DFT results

With PBEsol, we obtain for orthorhombic La$_2$AgCu [Amm2, #38] a v$_t$ (polycrystal) of 1.288 km s⁻¹ and a Θ$_D$ (elastic) of 147.2 K.

With PBEsol, we obtain for monoclinic Ba$_4$Cd$_2$Bi$_3$As [Cm, #8] a v$_t$ (polycrystal) of 1.574 km s⁻¹ and a Θ$_D$ (elastic) of 157.2 K.

Calculations on tetragonal Ca$_2$WSeO$_8$ [I$\bar{4}$, #82] with PBEsol yield a v$_t$ (polycrystal) of 2.682 km s⁻¹ and a Θ$_D$ (elastic) of 383.9 K.

With PET-OMat-S (machine-learned potential), we obtain for Hg4Te3Se [P-43m] a v$_t$ (polycrystal) of 1.387 km s⁻¹ and a Θ$_D$ (elastic) of 140.8 K.

With LDA, we obtain for monoclinic SnPbHgO$_2$Cl$_2$ [Cm, #8] a v$_t$ (polycrystal) of 1.524 km s⁻¹ and a Θ$_D$ (elastic) of 189.0 K.

Calculations on monoclinic Ca$_2$Al$_3$InO$_8$ [Pm, #6] with HSE06 yield a v$_t$ (polycrystal) of 4.225 km s⁻¹ and a Θ$_D$ (elastic) of 626.1 K.

Calculations on monoclinic Sr$_2$PdPtAs$_2$ [Pc, #7] with MACE-MPA-0 (machine-learned potential) yield a v$_t$ (polycrystal) of 1.964 km s⁻¹ and a Θ$_D$ (elastic) of 226.9 K.

With MACE-MPA-0 (machine-learned potential), we obtain for triclinic Ag$_2$InGaTeSe$_3$ [P1, #1] a v$_t$ (polycrystal) of 1.559 km s⁻¹ and a Θ$_D$ (elastic) of 170.2 K.

Calculations on orthorhombic Ca$_4$RuIr$_3$Ga$_2$Si$_2$ [Fmm2, #42] with PET-MAD-S 1.6 (machine-learned potential) yield a v$_t$ (polycrystal) of 2.472 km s⁻¹ and a Θ$_D$ (elastic) of 295.1 K.

With SevenNet-0 (machine-learned potential), we obtain for monoclinic Cu$_2$Al$_2$Se$_3$S [C2, #5] a v$_t$ (polycrystal) of 2.374 km s⁻¹ and a Θ$_D$ (elastic) of 286.2 K.

With MACE-MPA-0 (machine-learned potential), we obtain for PbZn3TeSeS2 [#6] a v$_t$ (polycrystal) of 1.517 km s⁻¹ and a Θ$_D$ (elastic) of 170.9 K.

With MACE-MPA-0 (machine-learned potential), we obtain for cubic Zn$_4$SiGeO$_8$ [F$\bar{4}$3m, #216] a v$_t$ (polycrystal) of 3.325 km s⁻¹ and a Θ$_D$ (elastic) of 507.6 K.

With PBEsol, we obtain for AlGa2P2Sb [Cm] a v$_t$ (polycrystal) of 3.143 km s⁻¹ and a Θ$_D$ (elastic) of 367.0 K.

With LDA, we obtain for Y2Se2Te [Immm] a v$_t$ (polycrystal) of 2.158 km s⁻¹ and a Θ$_D$ (elastic) of 230.7 K.

With r2SCAN, we obtain for triclinic MgCdZnTe$_3$ [P1, #1] a v$_t$ (polycrystal) of 1.827 km s⁻¹ and a Θ$_D$ (elastic) of 191.2 K.

Calculations on orthorhombic Ti$_3$Pt$_3$PbSi$_2$ [Imm2, #44] with PBEsol yield a v$_t$ (polycrystal) of 2.513 km s⁻¹ and a Θ$_D$ (elastic) of 320.9 K.

With PBE0, we obtain for monoclinic Fr$_2$PI$_3$Br$_2$ [Cm, #8] a v$_t$ (polycrystal) of 0.920 km s⁻¹ and a Θ$_D$ (elastic) of 83.54 K.

Calculations on La6P2Se3S [C2] with PET-OMAD-S (machine-learned potential) yield a v$_t$ (polycrystal) of 2.024 km s⁻¹ and a Θ$_D$ (elastic) of 226.6 K.

Calculations on Sn2GeSiO8 [C2/m] with r2SCAN yield a v$_t$ (polycrystal) of 4.522 km s⁻¹ and a Θ$_D$ (elastic) of 689.3 K.

Calculations on V3Cu [Cmmm] with r2SCAN yield a v$_t$ (polycrystal) of 2.921 km s⁻¹ and a Θ$_D$ (elastic) of 418.1 K.

Calculations on ScTiFe3Re [R3m] with MACE-MPA-0 (machine-learned potential) (remark: not the ground state) yield a v$_t$ (polycrystal) of 2.739 km s⁻¹ and a Θ$_D$ (elastic) of 375.6 K.

Calculations on orthorhombic Pt$_2$CuZn [Cmmm, #65] with HSE06 yield a v$_t$ (polycrystal) of 2.059 km s⁻¹ and a Θ$_D$ (elastic) of 286.3 K.

With SevenNet-0 (machine-learned potential), we obtain for Ti4CdZnO10 [Amm2] a v$_t$ (polycrystal) of 2.260 km s⁻¹ and a Θ$_D$ (elastic) of 312.7 K.

Calculations on rhombohedral Ti$_2$PdAl$_3$ [R$\bar{3}$m, #166] with PBEsol yield a v$_t$ (polycrystal) of 4.119 km s⁻¹ and a Θ$_D$ (elastic) of 544.4 K.

With PBEsol, we obtain for tetragonal Mn$_2$OsAl$_3$ [P4/mmm, #123] a v$_t$ (polycrystal) of 2.944 km s⁻¹ and a Θ$_D$ (elastic) of 418.1 K.

Calculations on BaNa2HfSe3S [Cm] with PBEsol yield a v$_t$ (polycrystal) of 1.568 km s⁻¹ and a Θ$_D$ (elastic) of 175.0 K.

With PET-OMat-S (machine-learned potential), we obtain for triclinic Zn$_2$Cd$_2$SSe$_2$Te [P1, #1] a v$_t$ (polycrystal) of 1.983 km s⁻¹ and a Θ$_D$ (elastic) of 220.1 K.

Calculations on monoclinic Cu$_4$SnSiS$_6$ [Cm, #8] with PBEsol yield a v$_t$ (polycrystal) of 2.684 km s⁻¹ and a Θ$_D$ (elastic) of 340.2 K.

With PBEsol, we obtain for trigonal MoCo$_2$Au$_2$ [P$\bar{3}$m1, #164] a v$_t$ (polycrystal) of 1.647 km s⁻¹ and a Θ$_D$ (elastic) of 229.0 K.

With PBEsol, we obtain for monoclinic NaCd$_2$InSe$_3$S [Cm, #8] a v$_t$ (polycrystal) of 1.558 km s⁻¹ and a Θ$_D$ (elastic) of 172.1 K.

Calculations on orthorhombic CsKPdI$_4$ [Pmmm, #47] with HISS yield a v$_t$ (polycrystal) of 1.056 km s⁻¹ and a Θ$_D$ (elastic) of 96.60 K.

Calculations on triclinic Bi$_3$SbGe$_2$O$_{10}$ [P1, #1] with PBEsol yield a v$_t$ (polycrystal) of 2.329 km s⁻¹ and a Θ$_D$ (elastic) of 316.1 K.